Calculated properties

DD-PBE0 on HSE06 geometries gives a chlorine–tantalum defect pair (Cl<sub>O</sub>–Ta<sub>Zr</sub>) in monoclinic zirconia (charge +1, spin 1/2, on the O site with 3 Zr at a mean 2.09 Å, about C1 symmetry, nucleus: Zr with 7 O at 2.04 to 2.32 Å, 4.0 Å from the atom with the most spin) (remark: not checked against measurements) a quadrupole coupling eQVzz/h of ⁹¹Zr of -23.3 MHz.
DD-PBE0 on HSE06 geometries predicts that a silicon–strontium defect pair (Si<sub>Hf</sub>–Sr<sub>Hf</sub>) in ordered Hf<sub>0.5</sub>Zr<sub>0.5</sub>O<sub>2</sub> (Pc) (polar orthorhombic phase, Hf and Zr in alternate (001) planes, charge -1, spin 1/2, about C1 symmetry, nucleus: Zr with 7 O at 2.05 to 2.27 Å, 2.27 Å from the atom with the most spin) (remark: this charge is never the stable one) has a quadrupole coupling eQVzz/h of ⁹¹Zr of -44.4 MHz and a net spin on the atom (in its Voronoi cell) of -0.011 electrons.